{"formula": "bare Mo(110) versus dried amorphous SiO2, with strained, exposed Si and 1.4 free OH per nm²", "case": "initial uptake of MoCl5 after the inhibitor (dimethylamino)trimethylsilane (100 Pa; a layer with a one-molecule gap in each cell wherever it stays, which leaves dried SiO2 with none), precursor at 10 Pa", "xc": "transition-state theory on optB88-vdW//r2SCAN+rVV10 (no better than guessing on published processes)", "remark": "r2SCAN+rVV10 missed its lab check on sticking probabilities; first steps on ideal surfaces, not a film's selectivity; one patch of a glass that a learned potential made; the slab has a lower form; this approach missed its lab check on selectivity; uptake on Mo(110) may be too high; uptake on dried SiO2 may be too high", "log10 of the uptake rate on Mo(110) over that on dried SiO2 (250 °C)": 0.0, "log10 of the uptake rate on Mo(110) over that on dried SiO2 (400 °C)": 0.0, "log10 of the uptake rate on Mo(110) over that on dried SiO2 (550 °C)": 0.2}